When a Zr–N defect pair (Zr_Hf–N_O) in baddeleyite-type hafnium(IV) oxide (charge +2, spin 1/2, on the O site with 3 Hf at a mean 2.08 Å, about C1 symmetry, nucleus: Hf with 7 O at 2.03 to 2.26 Å, 3.1 Å from the atom with the most spin) is calculated with DD-PBE0 on HSE06 geometries, the Voronoi spin population of the atom is 0.010 electrons.
We ran HSE06 on Al on Si's site next to Ge on Si's site in 4H-SiC (space group P63mc) (4H polytype, charge 0, spin 1/2, on the hexagonal site of Si and the hexagonal site of Si, about C1 symmetry, nucleus: Si with 4 C at 1.88 to 1.89 Å, 7.88 Å from the atom with the most spin) (remark: probably depends on the cell's size) and found that its Voronoi spin population of the atom is 0.007 electrons, its PAW-sphere s spin population of the atom is -0.002 electrons, its p-orbital spin population in the atom's PAW sphere is 0.004 electrons and its N_d↑ − N_d↓ in the atom's PAW sphere is 0.006 electrons.
When Mg on Zr's site next to Nb on Zr's site in monoclinic ZrO2 (space group P21/c) (charge -2, spin 1/2, about C1 symmetry, nucleus: Nb with 7 O at 1.99 to 2.28 Å, part of the defect and with the most spin) is calculated with r²SCAN on HSE06 geometries, the Voronoi spin population of the atom is 0.718 electrons.
When interstitial vanadium complexed with a substitutional Au impurity in diamond cubic elemental silicon (charge 0, spin 1, about C3v symmetry, nucleus: Si with 4 Si at 2.35 to 2.36 Å, 8.22 Å from the atom with the most spin, mean of 3 alike) is calculated with PBEsol on HSE06 geometries, the Voronoi spin population of the atom is -0.008 electrons.
We ran DD-PBE0 on HSE06 geometries on Ir on Sn's site in rutile SnO2 (space group P42/mnm) (charge +1, spin 1, about D2h symmetry, nucleus: Sn with 6 O at 2.05 to 2.09 Å, 3.21 Å from the atom with the most spin, mean of 2 alike) and found that its Voronoi spin population of the atom is -0.003 electrons.
When B on Al's site next to Hf on Al's site in wurtzite AlN (space group P63mc) (charge 0, spin 1/2, about C1 symmetry, nucleus: Hf with 5 N at 2.06 to 2.82 Å, part of the defect and with the most spin) is calculated with HSE06, the Voronoi spin population of the atom is 0.402 electrons, the PAW-sphere s spin population of the atom is 0.004 electrons, the p-orbital spin population in the atom's PAW sphere is 0.006 electrons and the N_d↑ − N_d↓ in the atom's PAW sphere is 0.305 electrons.
When Al on Ti's site next to F on O's site in rutile TiO2 (space group P42/mnm) (charge -1, spin 1/2, about C1 symmetry, nucleus: Ti with 6 O at 1.88 to 2.06 Å, 2.89 Å from the atom with the most spin) is calculated with HSE06, the Voronoi spin population of the atom is 0.066 electrons, the PAW-sphere s spin population of the atom is 0.001 electrons and the N_d↑ − N_d↓ in the atom's PAW sphere is 0.066 electrons.
We ran r²SCAN on HSE06 geometries on a Sn-vacancy complex (V_C–Sn_C) in C (carbon) (space group Fd-3m) (charge -1, spin 1/2, about C2h symmetry, nucleus: C with 4 C at 1.52 to 1.55 Å, 2.41 Å from the atom with the most spin, mean of 4 alike) and found that its Voronoi spin population of the atom is 0.011 electrons.
We ran r²SCAN on HSE06 geometries on a Si–Hf defect pair (Si_N–Hf_Si) in β-trisilicon tetranitride (charge 0, spin 1/2, on the N site with 3 Si at a mean 1.74 Å, about C1 symmetry, nucleus: Si with 3 N at 1.71 to 1.88 Å and 1 Si at 2.34 Å, 2.34 Å from the atom with the most spin) and found that its Voronoi spin population of the atom is 0.088 electrons.
We ran DD-PBE0 on HSE06 geometries on an Y–Ta defect pair (Y_Zr–Ta_Hf) in HfZrO4 (hafnium zirconate) (space group Pc) (polar orthorhombic phase, Hf and Zr in alternate (001) planes, charge +1, spin 1/2, about C1 symmetry, nucleus: Hf with 7 O at 2.09 to 2.26 Å, 2.11 Å from the atom with the most spin) (remark: a lower, rearranged state exists) and found that its Voronoi spin population of the atom is -0.010 electrons.
When Tc on Al's site in alpha-Al2O3 (space group R-3c) (charge +3, spin 1/2, about C1 symmetry, nucleus: Tc with 6 O at 1.76 to 1.97 Å, part of the defect and with the most spin) is calculated with HSE06, the Voronoi spin population of the atom is 0.761 electrons, the PAW-sphere s spin population of the atom is 0.003 electrons, the p-orbital spin population in the atom's PAW sphere is 0.003 electrons, the N_d↑ − N_d↓ in the atom's PAW sphere is 0.752 electrons and the f component of the site's PAW-sphere spin magnetisation is 0.001 electrons.
When Mn on Ga's site next to a vacancy of Ga in wurtzite GaN (space group P63mc) (charge +2, spin 5/2, about Cs symmetry, nucleus: Mn with 4 N at 1.68 to 1.87 Å, part of the defect and with the most spin) is calculated with PBEsol on HSE06 geometries (remark: a state with opposed spins is lower; the ground state is unsure; not a gapped ground state in this method), the Voronoi spin population of the atom is 1.767 electrons.
We ran r²SCAN on HSE06 geometries on C on N's site next to O on N's site in Si2N2O (space group Cmc21) (charge +1, spin 1/2, about C1 symmetry, nucleus: Si with 2 O at 1.59 to 1.78 Å, 1 N at 1.69 Å and 1 C at 1.79 Å, 1.79 Å from the atom with the most spin) and found that its Voronoi spin population of the atom is 0.014 electrons.
We ran r²SCAN on HSE06 geometries on a H–vacancy defect pair (H_i–V_P) in 3C-gallium monophosphide (charge -1, spin 1/2, about Cs symmetry, nucleus: Ga with 1 H at 1.59 Å and 3 P at 2.35 to 2.38 Å, 3.75 Å from the atom with the most spin) and found that its Voronoi spin population of the atom is 0.035 electrons.
When interstitial Mn (Mn_i) in diamond-cubic germanium (at the measured lattice, charge +2, spin 5/2, about Td symmetry, nucleus: Ge with 4 Ge at 2.44 to 2.45 Å, 4.71 Å from the atom with the most spin, mean of 12 alike) is calculated with DD-PBE0 on HSE06 geometries, the Voronoi spin population of the atom is 0.008 electrons.
When Sc on La's site in hexagonal La2O3 (space group P-3m1) (charge +1, spin 1/2, about Cs symmetry, nucleus: La with 7 O at 2.33 to 2.71 Å, 5.25 Å from the atom with the most spin, mean of 2 alike) is calculated with DD-PBE0 on HSE06 geometries, the Voronoi spin population of the atom is 0.000 electrons.
We ran r²SCAN on HSE06 geometries on B on Ga's site next to a vacancy of Ga in zinc-blende GaAs (space group F-43m) (charge -2, spin 1/2, about Cs symmetry, nucleus: Ga with 4 As at 2.44 to 2.50 Å, 2.5 Å from the atom with the most spin, mean of 2 alike) and found that its Voronoi spin population of the atom is 0.011 electrons.